{"formula": "dimolybdenum carbide", "sg": "#162", "xc": "isotropic Eliashberg theory in r2SCAN", "superconducting temperature by isotropic Eliashberg theory in r2SCAN [K]": 15.2, "experiment": "Mo2C (phase not stated): superconducting temperature 2.78 K"}